We ran DFT-PBE on Ir5Sn7 intermetallic in #107 (remark: doubtful) and found that its near-Fermi-level density of states (DOS, window half-width ≈ 0.4 eV) is 0.370 states/eV per atom.

When Th-site Y (YTh) in ThGa2 intermetallic in #191 (substituted fraction x = 1/8) is calculated with r2SCAN+SOC (remark: doubtful), the near-Fermi-level density of states (DOS, window half-width ≈ 0.4 eV) is 0.253 states/eV per atom.

We ran DFT-r2SCAN on Mg substituting for Zn (next to 9 Al and 3 Zn) in Zn3Al5 in P2/m (8.33% Mg) and found that its near-Fermi-level density of states (DOS, window half-width ≈ 0.4 eV) is 0.305 states/eV per atom.

When Mn-site Pt (PtMn) in B2 MnPd (substituted fraction x = 1/16) is calculated with DFT-PBE, the near-Fermi-level density of states (DOS, window half-width ≈ 0.4 eV) is 0.558 states/eV per atom, the spin polarisation in the vicinity of the Fermi level is 1.42 %, the total spin magnetic moment of the cell is 4.783 Bohr magnetons and the largest local spin magnetic moment μ_spin is 3.932 Bohr magnetons.

When Pt2Pd2SiGe3 in #6 is calculated with LAK, the near-Fermi-level density of states (DOS, window half-width ≈ 0.4 eV) is 0.249 states/eV per atom.

When Fe-site Ga (GaFe) in SrFeO2 (strontium iron oxide) in #123 (substituted fraction x = 1/8) is calculated with DFT-PBEsol, the near-Fermi-level density of states (DOS, window half-width ≈ 0.4 eV) is 0.399 states/eV per atom, the spin polarisation in the vicinity of the Fermi level is -66.87 %, the total spin magnetic moment of the cell is 21.38 Bohr magnetons and the largest local spin magnetic moment μ_spin is 3.043 Bohr magnetons.

When WTiSi2 (tungsten titanium silicide) in #187 is calculated with vdW-DF-cx, the near-Fermi-level density of states (DOS, window half-width ≈ 0.4 eV) is 0.504 states/eV per atom.

We ran DFT-PBEsol on TiTa3NbC5 (titanium tantalum niobium carbide) in #160 and found that its near-Fermi-level density of states (DOS, window half-width ≈ 0.4 eV) is 0.312 states/eV per atom.